DFT results

DFT (LDA) run on CaLa3Te4 in Cmmm, neutral Te-site vacancy (VTe) (next to 2 Ca and 4 La), 32-atom cell finished: density of states within about 0.4 eV of the Fermi level = 0.534 states/eV per atom
DFT-HSE06 run on CoNi5S8 in F-43m finished: density of states within about 0.4 eV of the Fermi level = 0.288 states/eV per atom